Within r2SCAN+rVV10 with HSE06 band edges, a CaI2/WTeS heterobilayer is found to have a conduction band step from the bottom layer to the top layer of 1.95 eV.